r2SCAN meta-GGA predicts that the (131) surface of YSn2Ge in Cmcm has a surface energy per unit area of 0.80 J/m^2. r2SCAN+rVV10 predicts that tetragonal InGaAs$_2$ (indium gallium arsenide) in P$\bar{4}$2c has a V/N of 25.2 Å3/atom. r2SCAN meta-GGA gives the (101) surface of ZrAs2 in I4/mcm a work function of 4.43 eV. HSE06 hybrid DFT predicts that monoclinic LiCuCdSiSe$_4$ in Pc has a computed energy gap of 2.44 eV. r2SCAN+rVV10 gives orthorhombic CsRbHf$_4$Zr$_4$N$_{10}$ in Pmma (remark: with most of the surface rearranged) a degree of elongation of the equilibrium particle shape of 1.08, an ECS flatness of 5.32, a surface area fraction of the dominant form on the equilibrium crystal shape of 74 %, a ⟨γ⟩_Wulff of 0.66 J/m^2, a formation energy of a 5-nanometer particle of -1.559 eV atom⁻¹ and a Wulff crystal sphericity of 0.59. HSEsol gives tetragonal Li$_2$CaZrF$_8$ (lithium calcium zirconium fluoride) in I$\bar{4}$ a formation energy per atom of -3.76 eV atom⁻¹. HSE06 hybrid DFT predicts that ScVGe in P4/nmm has a computed energy gap of 0.00 eV. r2SCAN meta-GGA predicts that NiIrSn2 in P-3m1 has a V/N of 18.3 Å3/atom. r2SCAN+rVV10 predicts that orthorhombic BaCdSiTe$_4$ in I222 has a rigidity modulus of 15 GPa and a Young's modulus of 37 GPa. HSE06 hybrid DFT gives monoclinic sodium dititanate in C2/m a formation energy per atom of -2.75 eV atom⁻¹. As measured, Na2Ti2O5 (phase not stated) has a formation enthalpy of -2539.7 kJ/mol (298 K). r2SCAN meta-GGA predicts that the (01$\bar{1}$1) face of trigonal intermetallic Rh$_2$In$_2$Sn in P$\bar{3}$m1 has a r²SCAN ΔE$_{ads}$(H) of -0.28 eV, a r²SCAN ΔE$_{ads}$(S) of -0.80 eV and a hydrogen adsorption energy minus sulfur adsorption energy with the r2SCAN meta-GGA functional of 0.52 eV. HSE06 hybrid DFT predicts that trigonal CaCd$_2$F$_6$ (calcium cadmium fluoride) in P$\bar{3}$m1 has a computed direct band gap of 6.34 eV and a computed E$_g$ (with SOC) of 5.96 eV. r2SCAN meta-GGA predicts that rhombohedral Hf$_4$OsIrPd$_2$Sn$_2$AsTe in R3m has a computed direct band gap of 0.23 eV. r2SCAN+rVV10 gives monoclinic ZnInAsTe in Cc a theoretical density of 5.65 g/cc, an E$_{compound}$ − E$_{competing}$ phases of 28 meV/atom and a cohesive energy E$_c$ of 2.89 eV atom⁻¹. r2SCAN meta-GGA gives interstitial H in PdIn in P213 a H binding energy (one added atom) of -0.25 eV, a relaxation volume Ω$_{rel}$ of an interstitial hydrogen atom of 3.2 Å^3 and a change in total magnetic moment of the cell on adding one H atom of 0.00 μB. r2SCAN meta-GGA gives the (0001) face of rhombohedral Fe$_6$CoGe (iron cobalt germanide) in R$\bar{3}$m a work function of 4.61 eV. r2SCAN meta-GGA gives CsMgAlH6 in Imma a theoretical density of 2.77 g/cc, an E$_{compound}$ − E$_{competing}$ phases of -9 meV/atom and a cohesive energy E$_c$ of 2.52 eV atom⁻¹. r2SCAN meta-GGA predicts that the (11$\bar{2}$1) face of hexagonal YNi$_4$Ge (yttrium nickel germanide) in P$\bar{6}$m2 has an E$_{ad}$ (intact NH$_3$, r2SCAN) of -1.19 eV. r2SCAN meta-GGA predicts that the (01$\bar{1}$1) face of rhombohedral CoNi$_3$Si$_6$P$_2$ in R$\bar{3}$m (no spin) has a surface energy per unit area of 1.02 J/m^2. a calculation of effective masses (r2SCAN on HSE06's structure, without spin-orbit coupling) gives monoclinic bismuth(III) arsenate in P2$_1$/m an energy separation to the next band at the valence band maximum of 0.06 eV. r2SCAN+rVV10 predicts that the (201) surface of AgI in C2/c (remark: perhaps lowered by a distortion) has a surface energy per unit area of 0.24 J/m^2. r2SCAN meta-GGA predicts that orthorhombic CsCa$_3$Nb$_4$O$_{13}$ (cesium calcium niobium oxide) in Pmc2$_1$ has a theoretical density of 4.72 g/cc, an E$_{compound}$ − E$_{competing}$ phases of 0 meV/atom, a cohesive energy E$_c$ of 6.39 eV atom⁻¹ and a density of states at the Fermi energy of 0.09 per eV per atom. HSE06 hybrid DFT predicts that tetragonal SrCu$_2$O$_2$ (strontium copper oxide) in I4$_1$/amd has a computed direct band gap of 3.19 eV. As measured, SrCu2O2 (I41/amd) has a band gap of 3.2 eV (p-type). r2SCAN meta-GGA predicts that the (101) face of tetragonal Mn$_5$Pt$_6$Sb$_5$ (manganese platinum antimonide) in I$\bar{4}$ has a surface energy per unit area of 1.05 J/m^2.